Computed values

Formula & Symmetry & System & Functional & Computed band gap E$_g$ [eV] \\
\hline
TiSiO$_4$ & P2, no. 3 & -0.5% biaxial strain in the (001) plane & HSE06 & 5.80 \\